Calculated properties

(302)-oriented In₂Ag₂Sr surface in Pnma, orthorhombic by r2SCAN meta-GGA → surface energy 0.76 J/m²
Ruddlesden-Popper ZrBa₂O₄, point defect Pdᵢ by r2SCAN meta-GGA → binding energy of one added Pd atom -2.87 eV, volume that one added Pd atom takes up 16.1 Å³, change of the cell's net moment with one Pd atom added 0.00 μB
Sn₂Rh₃ in P-3m1, trigonal by r2SCAN meta-GGA → shear modulus 49 GPa, Young's modulus 134 GPa
LaLuO2 in R-3m by r2SCAN+rVV10 → shear modulus 100 GPa, Young's modulus 242 GPa
Y₆As₅Te in C2/m, monoclinic by r2SCAN+rVV10 → net magnetic moment 0.00 μB per atom
(010)-oriented ZnNaGe surface in Imm2, orthorhombic, slab: large by the study of adsorption in BEEF-vdW (on RPBE's structures) → spread of the adsorption energy of H over BEEF-vdW's ensemble 0.07 eV
AlIn₂Sb₃ in I-4m2, tetragonal by r2SCAN+rVV10 → volume 32.7 Å³ per atom
CaSb2Te4 in R-3m by the study of doping limits (r2SCAN+rVV10, against HSE06's band edges) → n-type doping limit below the conduction-band bottom 0.69 eV, p-type doping limit above the valence-band top 0.36 eV
ZrYGe in I4/mmm, tetragonal by r2SCAN meta-GGA → shear modulus 44 GPa, Young's modulus 111 GPa
VRh in Cmmm by r2SCAN meta-GGA → bulk modulus 226 GPa
beta-yttrium trifluoride, start: r²SCAN by GW (G0W0 from r2SCAN) → theoretical band gap 12.26 eV
In3PTe3 in Pmn21 by r2SCAN+rVV10 → density 5.51 g/cm³, energy above competing phases 16 meV/atom, cohesive energy 3.10 eV/atom
RuZnO₄ in P2/c, monoclinic, point defect Pᵢ by r2SCAN meta-GGA (remark: may include the filling of a band) → binding energy of one added P atom 6.52 eV
yttrium heptatantalate in P-6c2, hexagonal by derived from HSE06, and from the study of self-trapping (r2SCAN, with the carrier's self-interaction removed), with any spin-orbit correction → theoretical band gap, with any spin-orbit shift, less the depth of the self-trapped hole's level 2.66 eV
Ba2Hg5Sn3 in Ibam by r2SCAN+rVV10 → volume 28.7 Å³ per atom
Sb8Se9S3 in P-1 by HSE06+D3 → formation energy -0.28 eV per atom
SnK₂S₂ in P2₁/c, monoclinic by r2SCAN+rVV10 → volume 31.1 Å³ per atom
monoclinic vanadium trioxide by r2SCAN+U → shear modulus 98 GPa, Young's modulus 255 GPa [experiment: V2O3 (α-Al2O3 type (trigonal), R-3c): shear modulus = 80.18 GPa (single crystal, 273 K, Hill average, ultrasonic pulse)]
Tm₂N in R-3m, rhombohedral by r2SCAN meta-GGA → volume 19.3 Å³ per atom
HgSb₂ in P-3m1, trigonal, point defect Cᵢ by r2SCAN+rVV10 → volume that one added C atom takes up 14.9 Å³, change of the cell's net moment with one C atom added 0.00 μB
(001)-oriented W₅Nb₅Ta₂ surface in C2/m, monoclinic by the study of a molecule's splitting in DFT (r2SCAN, on a path from the gas that only a learned potential relaxed) (remark: on the TaNbW side of (001)) → barrier to splitting gaseous H2 in r2SCAN 0 eV
VMg₂N₃ in Cmc2₁, orthorhombic by HSE06 with spin-orbit coupling where it matters, over all directions → mean electron effective mass 1.27 electron masses
FeIn3 in P42/mnm by DFT-LDA → theoretical band gap 0.16 eV
CdZn3S4 in I-42m by the study of doping limits (r2SCAN, against HSE06's band edges) → p-type doping limit above the valence-band top -0.21 eV, n-type doping limit below the conduction-band bottom -0.09 eV, higher doping limit -0.09 eV